DFT results

MACE-MPA-0 (machine-learned potential) gives Ba$_{2}$Y$_{2}$O$_{5}$ (space group No. 12) a volume of 18 Å³/atom.
TM gives AlGa$_{2}$N$_{3}$ (space group No. 44) a volume of 11 Å³/atom.
r2SCAN+D3(BJ)-ATM predicts that Sn$_{2}$S$_{3}$Se (space group No. 12) has a volume of 24 Å³/atom.
DFT (r2SCAN) predicts that InGa2N2As (space group Cm) has a volume of 16 Å³/atom.
DFT-PBEsol gives AlRuAs (space group No. 129) a volume of 16 Å³/atom.
DFT (LDA) predicts that La3ZnCd2 (space group P4/mmm) has a volume of 27 Å³/atom.
hybrid DFT (HSE06) predicts that Mg$_{3}$HgS$_{2}$Te$_{2}$ (space group No. 156) has a volume of 28 Å³/atom.
DFT-PBEsol gives BaLa$_{2}$S$_{4}$ (space group No. 227) a volume of 32 Å³/atom.
DFT (r2SCAN) predicts that CuPt-ordered InAlP2 (space group R3m) (at 2 GPa) has a volume of 22 Å³/atom.
DFT (LDA) gives CsCl-type iron monosilicide (at 6 GPa) a volume of 10 Å³/atom.
DFT-PBEsol predicts that NiSn$_{4}$ (space group No. 139) (+2.4% biaxial strain in the (001) plane) has a volume of 24 Å³/atom.
PET-OMat-S (machine-learned potential) gives CsKLiP (space group No. 160) a volume of 39 Å³/atom.
hybrid DFT (HSE06) gives Nb$_{3}$Co$_{2}$Ga$_{3}$ (space group No. 189) a volume of 15 Å³/atom.
DFT (r2SCAN) gives antiperovskite Gd$_{3}$AlC a volume of 24 Å³/atom.
DFT-PBEsol gives CuAl2-type CuIn$_{2}$ a volume of 19 Å³/atom.
hybrid DFT (HSE06) predicts that MgZn$_{5}$O$_{6}$ (space group No. 164) has a volume of 10 Å³/atom.